Computed values

| formula | case | method | remark | result |
|---|---|---|---|---|
| N2H4* → 2 NH2* on Ru(0001) | - | harmonic transition-state theory on optB88-vdW//rev-vdW-DF2 | the same calculation in rev-vdW-DF2 missed its lab check on barriers | log10 of the forward rate constant in s⁻¹ (200 °C) 11.0; log10 of the forward rate constant in s⁻¹ (300 °C) 11.4; log10 of the forward rate constant in s⁻¹ (400 °C) 11.7; log10 of the backward rate constant in s⁻¹ (300 °C, per site at unit coverages) -4.0; log10 of the reaction probability per collision from the gas (300 °C) 0.0 |
| the reaction CH4* → CH3* + H* on Mo(111) | - | harmonic transition-state theory on RPBE//rev-vdW-DF2 | the reactant is unbound in this method, so this means little | log10 of the forward rate constant in s⁻¹ (200 °C) 4.9; log10 of the forward rate constant in s⁻¹ (300 °C) 6.0; log10 of the forward rate constant in s⁻¹ (400 °C) 6.8 |
| the reaction SiH2I* → SiHI* + H* on Si/Ti-terminated C54-TiSi2(131) (axes a < b < c) | - | harmonic transition-state theory on rev-vdW-DF2 | this method missed its lab check on barriers; the barrier may be too low, as DFT didn't follow the whole path | log10 of the forward rate constant in s⁻¹ (200 °C) 7.6; log10 of the forward rate constant in s⁻¹ (300 °C) 8.5; log10 of the forward rate constant in s⁻¹ (400 °C) 9.2; log10 of the backward rate constant in s⁻¹ (300 °C, per site at unit coverages) 6.8 |
| CH3C(O)CHC(CH2)O(a) → CH2C(O)CHC(CH2)O(a) + H(a) on the Rh(111) facet | - | harmonic transition-state theory on optB88-vdW//rev-vdW-DF2 | the same calculation in rev-vdW-DF2 missed its lab check on barriers | log10 of the forward rate constant in s⁻¹ (200 °C) 9.4; log10 of the forward rate constant in s⁻¹ (300 °C) 9.8; log10 of the forward rate constant in s⁻¹ (400 °C) 10.2; log10 of the backward rate constant in s⁻¹ (300 °C, per site at unit coverages) 7.5 |
| CO* decomposition to C* and O* over carbon-covered Ir(111) (3.9 C adatoms per nm²) | in-plane cell area 1.03 nm² | harmonic transition-state theory on r2SCAN+rVV10//rev-vdW-DF2 | the same calculation in rev-vdW-DF2 missed its lab check on clean surfaces' barriers; the barrier may be too high, as the path starts above the reactants' lowest state; the search may have missed a lower arrangement of the layer | log10 of the forward rate constant in s⁻¹ (200 °C) -30.1; log10 of the forward rate constant in s⁻¹ (300 °C) -22.8; log10 of the forward rate constant in s⁻¹ (400 °C) -17.6; log10 of the backward rate constant in s⁻¹ (300 °C, per site at unit coverages) -1.4; log10 of the reaction probability per collision from the gas (300 °C, if the layer doesn't block it) -19.5 |
| surface dissociation step CHC* + * → C2* + H* on Al/Co-terminated CoAl(110) | - | harmonic transition-state theory on optB88-vdW//rev-vdW-DF2 | the same calculation in rev-vdW-DF2 missed its lab check on barriers | log10 of the forward rate constant in s⁻¹ (200 °C) 0.3; log10 of the forward rate constant in s⁻¹ (300 °C) 2.6; log10 of the forward rate constant in s⁻¹ (400 °C) 4.2 |
| the reaction Al(CH3)2* + RuF5* → Al(CH3)2F* + RuF4* on Al-terminated RuAl(100) | - | harmonic transition-state theory on r2SCAN+rVV10//rev-vdW-DF2 | the same calculation in rev-vdW-DF2 missed its lab check on barriers; a lower minimum lies just before the saddle | log10 of the forward rate constant in s⁻¹ (200 °C, per site at unit coverages) 9.4; log10 of the forward rate constant in s⁻¹ (300 °C, per site at unit coverages) 10.1; log10 of the forward rate constant in s⁻¹ (400 °C, per site at unit coverages) 10.6 |
| dissociation of adsorbed AlH(CH3)2 into adsorbed Al(CH3)2 and H on CO-precovered Al/Ni-terminated NiAl(110) (8.5 CO/nm²) | in-plane cell area 0.94 nm² | harmonic transition-state theory on rev-vdW-DF2 | this method missed its lab check on clean surfaces' barriers | log10 of the forward rate constant in s⁻¹ (200 °C) 10.0; log10 of the forward rate constant in s⁻¹ (300 °C) 10.4; log10 of the forward rate constant in s⁻¹ (400 °C) 10.7 |
| the reaction Al(CH3)F* → Al(CH3)* + F* on Al-terminated Al3Ta(110) | - | harmonic transition-state theory on optB88-vdW//rev-vdW-DF2 | the same calculation in rev-vdW-DF2 missed its lab check on barriers | log10 of the forward rate constant in s⁻¹ (200 °C) 6.3; log10 of the forward rate constant in s⁻¹ (300 °C) 7.7; log10 of the forward rate constant in s⁻¹ (400 °C) 8.6; log10 of the backward rate constant in s⁻¹ (300 °C, per site at unit coverages) 13.1 |